First-principles data

When In on Sn's site next to In on Sn's site in alpha-SnO (space group P4/nmm) (charge 0) is calculated with r2SCAN (remark: such values missed their lab check, which had only other elements), the initial-state Sn 3d binding-energy shift from the perfect crystal (mean over 2 atoms 3.9 Å from the defect's centre) is -0.03 eV, the initial-state Sn 3d binding-energy shift from the perfect crystal (one atom 4.6 Å from the defect's centre) is -0.06 eV and the initial-state Sn 3d binding-energy shift from the perfect crystal (mean over 3 atoms 4.7 Å from the defect's centre) is -0.06 eV.